Computed values

With PET-OMat-S (machine-learned potential), we obtain for MnCoNi2 in #25 (ε_biax = -1.5% in the (001) plane) an atomic volume of 11.1 Å³ per atom.